Relaxed structures from a DFT study of the etch step (*Ge)(*GeH)2Ge• + Br2(g) → (*Ge)(*GeH)2GeBr + Br(g) (the dangling bond taking Br from Br2) on Ge(110), with one H on each top Ge atom

They can include metastable forms, forms that only their symmetry keeps from distorting, and reference structures, such as a clean host or a free molecule. Many lattices were held, and may come from another functional. Learned potentials proposed many of the starting structures, and made any amorphous part.

A slab (2 Br, 60 Ge and 23 H atoms, net moment 1 μB), relaxed in r2SCAN+rVV10 with the first 24 atoms held:
85
Lattice="11.9997 0 0 0 11.3135 0 0 0 27.5" pbc="T T F"
H 2 0.518 6
H 6 0.518 6
H 10 0.518 6
H 0 3.724 6
H 4 3.724 6
H 8 3.724 6
H 2 6.175 6
H 6 6.175 6
H 10 6.175 6
H 0 9.381 6
H 4 9.381 6
H 8 9.381 6
Ge 2 1.414 7.253
Ge 6 1.414 7.253
Ge 10 1.414 7.253
Ge 0 2.828 7.253
Ge 4 2.828 7.253
Ge 8 2.828 7.253
Ge 2 7.071 7.253
Ge 6 7.071 7.253
Ge 10 7.071 7.253
Ge 0 8.485 7.253
Ge 4 8.485 7.253
Ge 8 8.485 7.253
Ge 2.004 0.004 9.239
Ge 6.002 0 9.236
Ge 9.999 0.004 9.24
Ge 0.002 4.24 9.236
Ge 4.004 4.243 9.236
Ge 8 4.243 9.236
Ge 2.001 5.657 9.238
Ge 6.002 5.659 9.241
Ge 10.002 5.657 9.238
Ge 0.001 9.902 9.238
Ge 4.001 9.899 9.234
Ge 8.003 9.899 9.236
Ge 2.009 1.409 11.241
Ge 6.003 1.408 11.232
Ge 9.997 1.409 11.242
Ge 0.003 2.822 11.23
Ge 4.009 2.841 11.243
Ge 7.997 2.841 11.242
Ge 2.002 7.065 11.233
Ge 6.003 7.062 11.242
Ge 10.001 7.064 11.233
Ge 0.001 8.49 11.234
Ge 4.005 8.487 11.228
Ge 7.999 8.488 11.232
Ge 0.005 4.225 13.227
Ge 4.028 4.277 13.228
Ge 7.979 4.275 13.228
Ge 1.997 5.655 13.232
Ge 10.01 5.651 13.23
Ge 0.002 9.889 13.243
Ge 3.997 9.862 13.244
Ge 2.01 11.302 13.233
Ge 6.005 11.275 13.211
Ge 9.995 11.303 13.237
Ge 6.004 5.749 13.306
Ge 8.012 9.858 13.256
Ge 6.003 1.472 15.133
Ge 2.008 1.415 15.212
Ge 10 1.417 15.216
Ge 0.005 2.803 15.211
Ge 3.984 2.834 15.202
Ge 8.022 2.835 15.203
Ge 2.005 7.068 15.213
Ge 10.008 7.057 15.213
Ge 0.003 8.447 15.213
Ge 3.974 8.491 15.274
Ge 8.038 8.479 15.284
Ge 6.002 7.146 15.371
H 1.979 6.139 16.449
H 10.044 6.13 16.45
H 3.824 9.475 16.442
H 2.03 0.524 16.476
H 9.982 0.526 16.479
H 0.01 3.707 16.465
H 4.028 3.703 16.48
H 7.972 3.704 16.48
H 5.994 6.082 16.481
H 0.002 9.359 16.462
H 8.196 9.447 16.464
Br 6.014 0.16 17.08
Br 5.991 8.464 18.376

A slab (2 Br, 60 Ge and 23 H atoms, net moment 1 μB), relaxed in r2SCAN+rVV10 with the first 24 atoms held:
85
Lattice="11.9997 0 0 0 11.3135 0 0 0 27.5" pbc="T T F"
H 2 0.518 6
H 6 0.518 6
H 10 0.518 6
H 0 3.724 6
H 4 3.724 6
H 8 3.724 6
H 2 6.175 6
H 6 6.175 6
H 10 6.175 6
H 0 9.381 6
H 4 9.381 6
H 8 9.381 6
Ge 2 1.414 7.253
Ge 6 1.414 7.253
Ge 10 1.414 7.253
Ge 0 2.828 7.253
Ge 4 2.828 7.253
Ge 8 2.828 7.253
Ge 2 7.071 7.253
Ge 6 7.071 7.253
Ge 10 7.071 7.253
Ge 0 8.485 7.253
Ge 4 8.485 7.253
Ge 8 8.485 7.253
Ge 2.001 0 9.238
Ge 10.002 -0.001 9.237
Ge 0 4.236 9.241
Ge 3.998 4.24 9.239
Ge 8.004 4.239 9.239
Ge 6.001 5.645 9.225
Ge 1.998 5.657 9.239
Ge 10.003 5.657 9.239
Ge 0.002 9.899 9.238
Ge 3.996 9.897 9.242
Ge 8.006 9.897 9.242
Ge 6.001 11.305 9.231
Ge 2 1.393 11.247
Ge 6.004 1.403 11.227
Ge 10.008 1.391 11.247
Ge 0.004 2.817 11.236
Ge 4.002 2.816 11.229
Ge 8.007 2.813 11.227
Ge 1.999 7.069 11.235
Ge 6.002 7.072 11.212
Ge 10.005 7.07 11.234
Ge 0.003 8.493 11.238
Ge 4.002 8.483 11.24
Ge 8.002 8.483 11.241
Ge 0.003 4.231 13.23
Ge 4.002 4.247 13.224
Ge 8.004 4.247 13.217
Ge 2 5.65 13.225
Ge 6.003 5.647 13.183
Ge 10.006 5.65 13.222
Ge 6.003 11.292 13.22
Ge 0.003 9.877 13.259
Ge 4.009 9.872 13.259
Ge 7.997 9.872 13.26
Ge 2.007 11.295 13.253
Ge 10 11.295 13.253
Ge 6.005 1.491 15.134
Ge 1.999 1.422 15.226
Ge 10.007 1.423 15.226
Ge 0.003 2.815 15.214
Ge 3.98 2.833 15.212
Ge 8.029 2.837 15.208
Ge 2.015 7.041 15.222
Ge 9.993 7.04 15.22
Ge 0.003 8.422 15.224
Ge 3.91 8.567 15.332
Ge 8.099 8.567 15.331
H 6.003 6.042 15.999
Ge 6.005 7.583 16.128
H 3.531 9.594 16.422
H 8.478 9.593 16.422
H 2.001 0.54 16.495
H 10.002 0.542 16.496
H 0.004 3.722 16.468
H 4.024 3.725 16.476
H 7.984 3.729 16.471
H 2 6.122 16.468
H 10.007 6.121 16.466
H 0.003 9.322 16.484
Br 6.008 0.14 17.061
Br 6.01 7.903 18.455

A slab (2 Br, 60 Ge and 23 H atoms, net moment 1 μB), relaxed in r2SCAN+rVV10 with the first 24 atoms held:
85
Lattice="11.9997 0 0 0 11.3135 0 0 0 27.5" pbc="T T F"
H 2 0.518 6
H 6 0.518 6
H 10 0.518 6
H 0 3.724 6
H 4 3.724 6
H 8 3.724 6
H 2 6.175 6
H 6 6.175 6
H 10 6.175 6
H 0 9.381 6
H 4 9.381 6
H 8 9.381 6
Ge 2 1.414 7.253
Ge 6 1.414 7.253
Ge 10 1.414 7.253
Ge 0 2.828 7.253
Ge 4 2.828 7.253
Ge 8 2.828 7.253
Ge 2 7.071 7.253
Ge 6 7.071 7.253
Ge 10 7.071 7.253
Ge 0 8.485 7.253
Ge 4 8.485 7.253
Ge 8 8.485 7.253
Ge 2 0.003 9.24
Ge 9.999 -0.001 9.237
Ge 3.998 4.244 9.238
Ge 7.999 4.245 9.236
Ge 11.997 4.245 9.236
Ge 1.998 5.658 9.238
Ge 5.998 5.657 9.24
Ge 9.999 5.659 9.239
Ge 0.001 9.902 9.236
Ge 3.999 9.902 9.235
Ge 8 9.899 9.236
Ge 6.001 11.31 9.235
Ge 1.998 1.412 11.239
Ge 5.999 1.411 11.231
Ge 9.998 1.405 11.237
Ge 4.001 2.827 11.236
Ge 8 2.827 11.231
Ge 11.995 2.826 11.228
Ge 1.998 7.072 11.234
Ge 6.002 7.067 11.241
Ge 9.999 7.073 11.235
Ge 4.001 8.485 11.231
Ge 7.999 8.491 11.237
Ge 11.998 8.492 11.235
Ge 1.99 0.013 13.248
Ge 9.996 0.007 13.246
Ge 4.006 4.228 13.242
Ge 8.008 4.235 13.23
Ge 11.99 4.228 13.232
Ge 1.996 5.633 13.212
Ge 6.005 5.646 13.238
Ge 10.003 5.66 13.232
Ge 4.002 9.928 13.221
Ge 7.995 9.902 13.238
Ge 11.996 9.901 13.238
Ge 6.01 0.025 13.261
Ge 3.974 8.388 15.117
Ge 2.008 1.435 15.231
Ge 10.002 1.433 15.227
Ge 0.005 2.816 15.22
Ge 4.021 2.803 15.236
Ge 8.003 2.819 15.227
Ge 1.947 7.045 15.202
Ge 6.017 7.075 15.226
Ge 9.985 7.08 15.216
Ge 8 8.488 15.226
Ge 11.98 8.472 15.216
Ge 6.019 1.42 15.263
H 1.987 0.52 16.478
H 10.006 0.522 16.478
H 0.001 3.734 16.467
H 3.998 3.737 16.471
H 8.023 3.752 16.462
H 1.991 6.157 16.468
H 5.976 6.184 16.49
H 9.992 6.176 16.473
H 3.851 9.28 16.478
H 0.007 9.362 16.482
H 8.019 9.391 16.48
Br 5.018 10.338 17.491
Br 6.418 0.507 18.822
